W3CsCl9 (P-3, #147), at 600 kelvin | r2SCAN+U+rVV10 | 100 × F_cubic/F_harmonic at classical thermal displacements: 25 | four-phonon percentage of the total scattering rate of heat-carrying phonons: 29 | percentage of lattice thermal conductivity from wave-like tunnelling: 36
Li2Si2O5 (Pbcn, #60), at 600 kelvin | r²SCAN | 100 × F_cubic/F_harmonic at classical thermal displacements: 20 | four-phonon percentage of the total scattering rate of heat-carrying phonons: 24 | percentage of lattice thermal conductivity from wave-like tunnelling: 25